Calculated properties

C (space group Fd-3m), (111) surface, 8.2 Å film, hydrogen-capped by HSE → theoretical band gap Eg 3.5 eV [observed: bulk C (diamond, Fd-3m): band gap = 5.6 eV (300 K)]